Calculated properties

rubidium thallium mercury chloride (Rb3Tl3HgCl8) (R-3m, rhombohedral) was studied in r²SCAN+rVV10, where its electric field gradient (EFG) Vzz at mercury nuclei equals -0.76 ×10²¹ V/m², its EFG asymmetry parameter η at the Hg site equals 0.00, its Hg NQCC (absolute value) equals 7.16 MHz and its highest zero-field quadrupole resonance frequency of the Hg nuclei equals 3.58 MHz.
Within r2SCAN, the Pd-Pt-Cu compound Pd5Pt2Cu (I4/mmm, tetragonal) is found to have an electric field gradient (EFG) Vzz at platinum nuclei of -1.55 ×10²¹ V/m² and an EFG asymmetry parameter η at the Pt site of 0.00.
Within r²SCAN+rVV10, LiAuIn2Te4 (I-42m) is found to have an Au NQCC (absolute value) of 33.2 MHz and a highest zero-field quadrupole resonance frequency of the Au nuclei of 16.6 MHz.
Within r2SCAN, the 193Ir Mössbauer spectrum of EuIr4In2Ge4 (I-42m) is found to have a quadrupole splitting (QS) at the Ir site of -2.44 mm/s, an electric field gradient (EFG) Vzz at iridium nuclei of -15.7 ×10²¹ V/m² and an EFG asymmetry parameter η at the Ir site of 0.18.
Cl on S's site in RhSbS3 (Pnma) (site 4c at 0.17 0.25 0.49) was studied in HSE06 (remark: further charges may be stable), where its transition level (1+/1-) above Ev equals 1.14 eV and its transition level (1+/1-) below Ec equals 0.10 eV.
SrBiSe2F (P4/nmm, tetragonal) was studied in r²SCAN shifted to the HSE06 gap + spin-orbit coupling, where its threshold energy for direct absorption of 10 per micrometer equals 1.22 eV.
niobium cobalt arsenide (NbCoAs2) (Pnma, orthorhombic) was studied in r2SCAN, where its energy above the ground-state hull equals 42 meV per atom.
keutschite (AgCu2AsS4) was studied in GW (G0W0@r²SCAN), where its calculated minimum vertical gap between the valence and conduction bands equals 1.00 eV, its calculated SOC-corrected band gap equals 0.99 eV and its calculated spin-orbit-corrected direct band-gap energy equals 0.99 eV.
Within r²SCAN + spin-orbit coupling, FeRh5Al4 (P4/mmm) is found to have a magnetocrystalline anisotropy K of -0.24 MJ/m³ and a magneto-crystalline anisotropy energy E_MCA of -0.20 meV per magnetic atom.
the Co-Ir compound CoIr (Pnma, orthorhombic) was studied in r²SCAN + spin-orbit coupling, where its magnetocrystalline anisotropy K equals 0.57 MJ/m³, its magneto-crystalline anisotropy energy E_MCA equals 0.089 meV per magnetic atom, its magnetocrystalline anisotropy field μ₀H_A equals 1.5 T, its magnetic hardness parameter √(K/(μ₀M_s²)) equals 0.87 and its theoretical (BH)_max equals 186 kJ/m³.
Within r²SCAN+rVV10, barium bismuth indium selenide (Ba2BiInSe5) (Cmc21, orthorhombic) is found to have an rms displacement of In along the a axis at 298 K of 0.102 angstrom, a u_rms(In) along b at 298 K of 0.120 angstrom, a r.m.s. amplitude of thermal vibration of In along the c-axis at T = 298 K of 0.113 angstrom, an rms displacement of Se along the a axis at 298 K of 0.104 angstrom, a u_rms(Se) along b at 298 K of 0.114 angstrom and a r.m.s. amplitude of thermal vibration of Se along the c-axis at T = 298 K of 0.111 angstrom.
Mg on Sb's site in wurtzite-derived Mg2SbN3 (Cmc21) was studied in r²SCAN with HSE06 band edges, where its number of unpaired spins in charge state -2 equals 1.
Within r²SCAN+rVV10 shifted to the HSE06 gap, C5H5CuIN3O (C2/c, monoclinic) is found to have a threshold energy for direct absorption of 10 per micrometer of 2.92 eV.
strontium iridium oxide (Sr3Ir2O9) (R-3c, rhombohedral) was studied in r²SCAN + spin-orbit coupling, where its Ir orbital magnetic moment (spin quantization axis along c) equals -0.040 Bohr magnetons and its orbital contribution to the Ir magnetic moment with spins oriented along the a axis equals -0.011 Bohr magnetons.
CaMg2(PO4)2 (P-3, trigonal) (at 600 K) was studied in r2SCAN, where its lattice thermal conductivity (κl) along [100] equals 2.1 W/(m·K), its lattice thermal conductivity along the b axis equals 2.1 W/(m·K) and its lattice thermal conductivity along [001] equals 1.9 W/(m·K).
Within r²SCAN + spin-orbit coupling, the Y-Co-Al compound Y2Co3Al (R-3m, rhombohedral) is found to have an Y orbital magnetic moment (spin quantization axis along c) of -0.005 Bohr magnetons and an orbital contribution to the Y magnetic moment with spins oriented along the a axis of -0.015 Bohr magnetons.
Within r²SCAN+rVV10, tin antimonide (SnSb) (I4mm, tetragonal) is found to have a visible light transmittance of a 10 nm film of 12 %.
Na3Ag2SbO6 (C2/m) was studied in r²SCAN shifted to the HSE06 gap, where its optical constant n at 589 nm equals 4.35.
the Ta-Fe-Ga compound TaFeGa (P-62m, hexagonal) was studied in r²SCAN + spin-orbit coupling, where its Ga orbital magnetic moment (spin quantization axis along c) equals -0.002 Bohr magnetons and its m_orb(Ga) for M ∥ [1 −1 0] equals -0.002 Bohr magnetons.
titanium tin oxide (Ti7Sn3O20) (Cmmm, orthorhombic) was studied in r²SCAN + spin-orbit coupling, where its relaxation-time-normalized electrical conductivity of the undoped crystal at 900 K equals 1.1e-05 ×10¹⁸ per Ω m s.
Within r2SCAN, potassium lead iridium oxide (KPb2IrO6) (Pnnm, orthorhombic) is found to have an electric field gradient (EFG) Vzz at iridium nuclei of -6.02 ×10²¹ V/m², an EFG asymmetry parameter η at the Ir site of 0.45, an Ir NQCC (absolute value) of 119 MHz and a highest zero-field quadrupole resonance frequency of the Ir nuclei of 61.4 MHz.
Within HSE06, S vacancy in CdIn4As4S (R3m) (remark: further charges may be stable) is found to have a transition level (2+/0) above Ev of 0.14 eV and a transition level (2+/0) below Ec of 0.33 eV.
the Sc-Ir-Zn compound ScIr4Zn8 (I4/mmm, tetragonal) was studied in r2SCAN, where its Ir NQCC (absolute value) equals 542 MHz and its highest zero-field quadrupole resonance frequency of the Ir nuclei equals 271 MHz.
Within r²SCAN and HSE06, BaYbSi4N7 (P63mc, hexagonal) is found to have a vibrational frequency with the highest IR intensity of 787 cm-1, an integrated molar absorption coefficient of the strongest IR band of 3998 km/mol, a total intensity of the IR-active modes of 16461 km/mol and a max. polar LO freq. of 1057 cm-1.
Within r²SCAN shifted to the HSE06 gap, barium calcium fluoride (BaCa2F7) (C2/m, monoclinic) is found to have a direct contribution to the absorption coefficient at 589 nm of 22 per μm.
Electrons in CaMgTe2 (R-3m) was studied in HSE06 + spin-orbit coupling, where its thermoelectric power (TEP) at 600 K with doping of 1e+18 per cubic centimetre equals -564 uV/K, its thermoelectric power (TEP) at 600 K with doping of 1e+19 per cubic centimetre equals -368 uV/K, its thermoelectric power (TEP) at 600 K with doping of 1e+20 per cubic centimetre equals -192 uV/K and its thermoelectric power (TEP) at 600 K with doping of 1e+21 per cubic centimetre equals -87 uV/K.
Within r²SCAN+rVV10, Ba8As3P2 (P2/m, monoclinic) is found to have a mean atomic volume of 41.3 Å3/atom.
The point defect La_Ba in BaZn2(PO4)2 (P21/c, monoclinic) (in the growth that favours it most) was studied in r²SCAN with HSE06 band edges (remark: further charges may be stable), where its formation energy for EF in the middle of the band gap equals 0.22 eV.
The 193Ir Mössbauer spectrum of Fe3Co4Ir (P4/mmm) was studied in r2SCAN, where its quadrupole splitting (QS) at the Ir site equals 0.31 mm/s, its electric field gradient (EFG) Vzz at iridium nuclei equals 1.99 ×10²¹ V/m² and its EFG asymmetry parameter η at the Ir site equals 0.00.
Within r2SCAN, yttrium aluminum arsenide (Y5Al2As) (I4/mcm, tetragonal) is found to have an interstitial electron count per f.u. of 0.09.
Within r2SCAN, a-MgMoNi (atomic ratio Mg:Mo:Ni = 53:26:21) (remark: a learned potential made the glass) is found to have a tensile modulus of 60.796 GPa.
Within GW (G0W0@r²SCAN), NbVF6 (P-1) is found to have a calculated VBM–CBM gap of 0.95 eV.